Task: estimate the r²SCAN result for a (100) slab of orthorhombic HfNb$_{3}$CN$_{2}$ (Imm2) (11.0 Å thick layer).
Answer: surface energy 1.9 J/m^2

Task: estimate the LDA result for a (11-20) slab of rhombohedral NaLuSe$_{2}$ (sodium lutetium selenide) (R-3m) (10.0 Å thick layer) (remark: doubtful: it includes the strain energy of another functional's geometry).
Answer: surface energy 0.9 J/m^2

Q: What does GGA-PBEsol give for a (110) slab of tetragonal In$_{5}$PAs$_{4}$ (I4/mmm) (11.2 Å thick layer)?
A: The surface energy is 0.4 J/m^2.

Q: What does GGA-PBEsol give for a (001) slab of orthorhombic Sr$_{3}$AgIn intermetallic (Cmcm) (8.5 Å thick layer)?
A: The surface energy is 0.5 J/m^2.

Q: What does HSE give for a (110) slab of tetragonal ScPt$_{2}$In intermetallic (P4/mmm) (17.0 Å thick layer) (remark: doubtful: it includes the strain energy of another functional's geometry)?
A: The surface energy is 1.0 J/m^2.

Task: estimate the MACE-MPA-0 (machine-learned potential) result for a (010) slab of monoclinic scandium dioxide (C2/m) (5.0 Å thick layer).
Answer: surface energy 1.3 J/m^2

Task: estimate the HISS result for a (100) slab of orthorhombic CuZn$_{2}$Al intermetallic (Pmmn) (8.6 Å thick layer) (remark: doubtful: it includes the strain energy of another functional's geometry).
Answer: surface energy 0.7 J/m^2

Q: What does HSE give for a (110) slab of tetragonal NbWMo$_{3}$ intermetallic (I4mm) (6.7 Å thick layer) (remark: doubtful: it includes the strain energy of another functional's geometry)?
A: The surface energy is 3.4 J/m^2.

Task: estimate the HSE result for a (100) slab of tetragonal LaYSbO$_{2}$ (I4mm) (5.9 Å thick layer) (remark: doubtful: it includes the strain energy of another functional's geometry).
Answer: surface energy 0.9 J/m^2

Q: What does MS-PBEl give for a (001) slab of orthorhombic ZrNiGe (zirconium nickel germanide) (Pnma) (14.6 Å thick layer) (remark: doubtful: it includes the strain energy of another functional's geometry)?
A: The surface energy is 2.5 J/m^2.

Q: What does PET-OMat-S (machine-learned potential) give for the (100) surface of YVO3 (Pnma) (11.2 Å film)?
A: The surface energy is 1.3 J/m^2.

Q: What does HSE give for the (110) surface of Ta5W (P4/mmm) (6.9 Å film) (remark: doubtful: it includes the strain energy of another functional's geometry)?
A: The surface energy is 2.8 J/m^2.

Q: What does GGA-PBEsol give for a (11-20) slab of trigonal YGa$_{3}$Al$_{2}$ intermetallic (P-3m1) (6.8 Å thick layer)?
A: The surface energy is 1.1 J/m^2.

Q: What does LDA give for a (11-20) slab of 4H-silver (P6$_{3}$/mmc) (8.6 Å thick layer) (remark: doubtful: it includes the strain energy of another functional's geometry)?
A: The surface energy is 1.3 J/m^2.
Measurements on Ag (Fm-3m) find a mean surface energy of 1.14 J/m² (crystal-vapour).

Q: What does r2SCAN+rVV10 give for a (10-11) slab of rhombohedral NiCu$_{2}$Sn$_{4}$ intermetallic (R-3m) (10.8 Å thick layer)?
A: The surface energy is 0.9 J/m^2.

Q: What does GGA-PBEsol give for the (11-20) surface of Al4NP3 (R3m) (7.4 Å film)?
A: The surface energy is 0.6 J/m^2.

Q: What does r2SCAN+rVV10 give for a (110) slab of tetragonal Ba$_{2}$LaAu intermetallic (P4mm) (13.8 Å thick layer)?
A: The surface energy is 0.6 J/m^2.

Task: estimate the MACE-MPA-0 (machine-learned potential) result for a (11-20) slab of hexagonal Ti$_{4}$InSbN$_{2}$ (P-6m2) (4.7 Å thick layer).
Answer: surface energy 1.5 J/m^2

Q: What does PET-OMat-S (machine-learned potential) give for a (100) slab of orthorhombic Pb$_{2}$SeTe (Pmmn) (17.7 Å thick layer)?
A: The surface energy is 0.3 J/m^2.

Q: What does HISS give for a (100) slab of tetragonal copper bismuth oxide (I4/mmm) (7.8 Å thick layer) (remark: doubtful: it includes the strain energy of another functional's geometry)?
A: The surface energy is 0.6 J/m^2.

Q: What does vdW-DF2 give for a (10-10) slab of trigonal Sc$_{2}$Rh$_{3}$Ga intermetallic (P-3m1) (3.8 Å thick layer) (remark: doubtful: it includes the strain energy of another functional's geometry)?
A: The surface energy is 1.5 J/m^2.

Task: estimate the PBEsol+D3(BJ) result for a (10-10) slab of trigonal Cs$_{3}$ClBr$_{2}$ (P-3m1) (4.3 Å thick layer) (remark: doubtful: it includes the strain energy of another functional's geometry).
Answer: surface energy 0.3 J/m^2

Q: What does SevenNet-0 (machine-learned potential) give for the (110) surface of Ru2AuAl3 (P4/mmm) (10.9 Å film)?
A: The surface energy is 1.5 J/m^2.

Task: estimate the HISS result for a (001) slab of tetragonal lanthanum vanadate (I4$_{1}$/a) (14.8 Å thick layer) (remark: doubtful: it includes the strain energy of another functional's geometry).
Answer: surface energy 0.7 J/m^2

Task: estimate the HSE result for a (110) slab of cubic V$_{2}$MoCr intermetallic (Fm-3m) (12.6 Å thick layer) (remark: doubtful: it includes the strain energy of another functional's geometry).
Answer: surface energy 3.1 J/m^2

Task: estimate the r2SCAN+SOC result for a (11-20) slab of rhombohedral iridium trifluoride (R-3c) (12.4 Å thick layer) (remark: doubtful: it includes the strain energy of another functional's geometry).
Answer: surface energy 1.3 J/m^2

Q: What does HISS give for a (11-20) slab of trigonal Ta$_{3}$Cu$_{2}$Al$_{3}$ intermetallic (P3m1) (6.5 Å thick layer) (remark: doubtful: it includes the strain energy of another functional's geometry)?
A: The surface energy is 1.9 J/m^2.

Q: What does r2SCAN+SOC give for a (110) slab of tetragonal Sc$_{4}$Zr intermetallic (I4/m) (10.1 Å thick layer) (remark: doubtful: it includes the strain energy of another functional's geometry)?
A: The surface energy is 1.3 J/m^2.

Task: estimate the LDA result for the (11-20) surface of Pd2AuAgSn4 (P-3m1) (10.4 Å film) (remark: doubtful: it includes the strain energy of another functional's geometry).
Answer: surface energy 1.1 J/m^2

Q: What does GGA-PBEsol give for a (100) slab of tetragonal ZrAuCu intermetallic (I4mm) (6.8 Å thick layer)?
A: The surface energy is 2.0 J/m^2.

Task: estimate the r2SCAN+D3(BJ) result for a (010) slab of orthorhombic MgZn$_{4}$O$_{5}$ (magnesium zinc oxide) (Immm) (6.4 Å thick layer).
Answer: surface energy 1.2 J/m^2

Task: estimate the HISS result for a (100) slab of orthorhombic YB (yttrium boride) (Cmcm) (5.3 Å thick layer) (remark: doubtful: it includes the strain energy of another functional's geometry).
Answer: surface energy 1.8 J/m^2